At the r2SCAN+SOC level, a (010)-oriented surface of Ba2SrPd [Immm, no. 71] (9.1 Å slab) (remark: doubtful: it includes the strain energy of another functional's geometry) shows a γ_surf of 0.39 J/m2.
According to PET-OMat-S (machine-learned potential), a (100)-oriented surface of SrPtGa3 [I4mm, no. 107] (8.7 Å slab) has a γ_surf of 0.73 J/m2.
According to HSE, a (100)-oriented surface of CaTiN2 [Pmmn, no. 59] (3.6 Å slab) has a γ_surf of 1.13 J/m2.
According to PET-MAD-S 1.6 (machine-learned potential), a (100)-oriented surface of Hf2Nb2CN2 [Imm2, no. 44] (4.4 Å slab) has a γ_surf of 1.89 J/m2.
According to r²SCAN, a (11-20)-oriented surface of Li4ZnN2 [R-3m, no. 166] (3.6 Å slab) has a γ_surf of 0.78 J/m2.
At the HSE level, the (001) surface of Sc3Zn4Al2 [C2/m] (21.8 Å film) (remark: doubtful: it includes the strain energy of another functional's geometry) shows a γ_surf of 1.24 J/m2.
At the GGA-PBEsol level, the (100) surface of Pb4Se3Te [Imm2] (15.5 Å film) (remark: doubtful) shows a γ_surf of 0.18 J/m2.
At the r²SCAN level, a (100)-oriented surface of Ti4CoCu3 [I4mm, no. 107] (6.4 Å slab) shows a γ_surf of 1.90 J/m2.
According to MS1, a (110)-oriented surface of Cs3Au2Br [P4/mmm, no. 123] (8.9 Å slab) has a γ_surf of 0.14 J/m2.
At the HSE level, a (100)-oriented surface of Pd8AgZn2 [C2/m, no. 12] (6.5 Å slab) (remark: doubtful: it includes the strain energy of another functional's geometry) shows a γ_surf of 1.52 J/m2.
According to r2SCAN+SOC, a (110)-oriented surface of half-Heusler CaAuBi (4.8 Å slab) has a γ_surf of 0.66 J/m2.
According to PET-OMAD-S (machine-learned potential), a (001)-oriented surface of ZrTa4C5 [I4/mmm, no. 139] (11.2 Å slab) has a γ_surf of 1.63 J/m2.
At the r2SCAN+D3(BJ) level, a (11-20)-oriented surface of Sc2NS [P63/mmc, no. 194] (6.6 Å slab) shows a γ_surf of 2.02 J/m2.
According to PET-MAD-S 1.6 (machine-learned potential), a (100)-oriented surface of Ag4Cu [P4/nmm, no. 129] (4.3 Å slab) (remark: doubtful: the cell's symmetry or starting geometry may have kept it from a lower structure) has a γ_surf of 1.21 J/m2.
According to PET-OMat-S (machine-learned potential), a (100)-oriented surface of RhPd8 [I4/mmm, no. 139] (8.2 Å slab) has a γ_surf of 1.54 J/m2.
According to GGA-PBEsol, a (010)-oriented surface of SrScAgSeTe2 [Cmcm, no. 63] (14.1 Å slab) has a γ_surf of 0.67 J/m2.
At the HSE level, a (100)-oriented surface of BaAg2GaSn [P4/nmm, no. 129] (9.5 Å slab) (remark: doubtful: it includes the strain energy of another functional's geometry) shows a γ_surf of 0.64 J/m2.
According to PET-MAD-S 1.6 (machine-learned potential), a (11-20)-oriented surface of Li3AcBi2 [P-3m1, no. 164] (9.5 Å slab) has a γ_surf of 0.63 J/m2.
At the optB88-vdW level, a (110)-oriented surface of Ti5Ru4Rh [P4/mmm, no. 123] (8.6 Å slab) (remark: doubtful: it includes the strain energy of another functional's geometry) shows a γ_surf of 2.51 J/m2.
At the r2SCAN+D3(BJ) level, the (010) surface of Sc6PAs5 [C2/m] (5.7 Å film) shows a γ_surf of 1.77 J/m2.
At the mBEEF level, a (010)-oriented surface of WIrRh [P21/m, no. 11] (4.3 Å slab) (remark: doubtful: it includes the strain energy of another functional's geometry) shows a γ_surf of 2.49 J/m2.
At the MACE-MPA-0 (machine-learned potential) level, the (110) surface of CeSi2 [I41/amd] (5.7 Å film) shows a γ_surf of 1.01 J/m2.
At the MACE-MPA-0 (machine-learned potential) level, a (111)-oriented surface of Ni6BSn2 [Fm-3m, no. 225] (17.4 Å slab) shows a γ_surf of 1.32 J/m2.
At the HSE level, the (101) surface of Ti3Ru2Cu [P4/mmm] (8.7 Å film) (remark: doubtful: it includes the strain energy of another functional's geometry) shows a γ_surf of 2.70 J/m2.
According to HSE, a (100)-oriented surface of Ca2CdAsBi [Cmc21, no. 36] (8.9 Å slab) has a γ_surf of 0.69 J/m2.
According to r²SCAN, a (010)-oriented surface of Ga3Al2PAs4 [Cm, no. 8] (8.0 Å slab) has a γ_surf of 0.80 J/m2.
At the GAM level, a (010)-oriented surface of Sc4HfN5 [Immm, no. 71] (4.5 Å slab) (remark: doubtful: it includes the strain energy of another functional's geometry) shows a γ_surf of 1.11 J/m2.
At the HISS level, a (110)-oriented surface of ordered MgS0.5Te0.5 [I-42d, no. 122] (6.4 Å slab) (remark: doubtful: it includes the strain energy of another functional's geometry) shows a γ_surf of 0.50 J/m2.
At the r2SCAN+SOC level, the (100) surface of SrAc2S2H4 [I4/mmm] (8.3 Å film) shows a γ_surf of 0.87 J/m2.
At the r²SCAN level, the (0001) surface of Ta2Mo5 [R-3m] (6.4 Å film) shows a γ_surf of 3.22 J/m2.
At the SevenNet-l3i5 (machine-learned potential) level, the (001) surface of CrAl4 [I4/m] (10.3 Å film) shows a γ_surf of 1.33 J/m2.
At the rMS-RPBEl level, the (100) surface of Li4OBr2 [I4/mmm] (9.7 Å film) (remark: doubtful: it includes the strain energy of another functional's geometry) shows a γ_surf of 0.26 J/m2.